| formula | case | theory | remark | result |
|---|---|---|---|---|
| freestanding HfO2 membrane with (011) faces and 8 cation layers, derived from the monoclinic P21/c polymorph | each surface carrying 3 added NH3 per 37 Å² | r2SCAN+rVV10 | not checked against measurements; sensitive to the arrangement of H | bond length averaged over cation layer 7 counting inward from the surface with the higher vacuum level E_vac 2.121 Å; bond length averaged over cation layer 8 counting inward from the surface with the higher vacuum level E_vac 2.142 Å |
| freestanding Hf0.5Zr0.5O2 membrane with (111) faces and 8 cation layers, derived from the monoclinic P21/c polymorph | layered Hf/Zr ordering, 4 adsorbed H2O per face, 49 Å² surface cell | r2SCAN+rVV10 | not checked against measurements; sensitive to the arrangement of H | bond length averaged over cation layer 7 counting inward from the surface with the higher vacuum level E_vac 2.132 Å; bond length averaged over cation layer 8 counting inward from the surface with the higher vacuum level E_vac 2.137 Å |
| freestanding ZrO2 membrane with (101) faces and 8 cation layers, derived from the polar oIII polymorph (Pca2_1) | polarization along c, HCl adsorbed on both sides, 3 per side per 37 Å² surface cell | r2SCAN+rVV10 | not checked against measurements; it may have no barrier to the lower form; only metastable | average nearest-neighbour bond length in cation plane 7 starting from the polarisation's positive face 2.146 Å; average nearest-neighbour bond length in cation plane 8 starting from the polarisation's positive face 2.236 Å |